First-principles data

At the DFT-r2SCAN level, Nb4NiPt3Si8 [I-42m] shows a density of 8.634 g/cm³, a mean distance to the nearest neighbour of 2.532 Å, a lattice constant a of 5.181 Å, a lattice constant c of 17.77 Å, a mean distance from Ni to its 8 nearest neighbours of 2.501 Å and a mean distance from Pt to its 8 nearest neighbours of 2.530 Å. At the DFT-PBEsol level, Zn$_2$Ta$_3$NbN$_8$ [R-3m] shows a density of 8.872 g/cm³, a mean distance to the nearest neighbour of 2.052 Å, a lattice constant a of 6.150 Å, a lattice constant c of 15.06 Å, a mean distance from Ta to its 6 nearest neighbours of 2.088 Å and a mean distance from Nb to its 6 nearest neighbours of 2.090 Å. At the DFT-PBEsol level, Pb4Cd3TeS2Se4 [Cm] shows a density of 7.539 g/cm³, a mean distance to the nearest neighbour of 2.783 Å, a lattice constant a of 13.17 Å, a lattice constant b of 5.924 Å, a lattice constant c of 9.600 Å and a β of the conventional cell of 100.2 °. At the r²SCAN+rVV10 level, NbPt$_2$SeS$_2$Te$_3$ [Cm] shows a density of 7.592 g/cm³, a mean distance to the nearest neighbour of 2.517 Å, a lattice constant a of 18.77 Å, a lattice constant b of 3.696 Å, a lattice constant c of 6.368 Å and a β of the conventional cell of 92.30 °. At the DFT-PBEsol level, Gd$_3$Pd$_3$Cd$_2$Sn [Amm2] shows a density of 9.798 g/cm³, a mean distance to the nearest neighbour of 2.838 Å, a lattice constant a of 3.890 Å, a lattice constant b of 13.14 Å, a lattice constant c of 7.521 Å and a mean distance from Sn to its 4 nearest neighbours of 2.759 Å. According to DFT-PBEsol, Nb$_4$Mn$_4$Ru$_4$Al$_3$Ga [P-43m] has a density of 8.655 g/cm³, a mean distance to the nearest neighbour of 2.609 Å, a lattice constant a of 6.036 Å, a mean distance from Ga to its 8 nearest neighbours of 2.620 Å and a mean distance from Al to its 8 nearest neighbours of 2.612 Å. According to DFT-r2SCAN, Pd3AgCuAu3In4 [P3m1] has a density of 12.19 g/cm³, a mean distance to the nearest neighbour of 2.756 Å, a lattice constant a of 4.582 Å, a lattice constant c of 11.54 Å, a mean distance from Cu to its 14 nearest neighbours of 3.021 Å and a mean distance from Au to its 14 nearest neighbours of 3.023 Å. At the DFT-r2SCAN level, Lu$_2$SbPO$_8$ [P-42m] shows a density of 7.699 g/cm³, a mean distance to the nearest neighbour of 1.814 Å, a lattice constant a of 5.330 Å, a lattice constant c of 4.788 Å and a mean distance from P to its 4 nearest neighbours of 1.568 Å.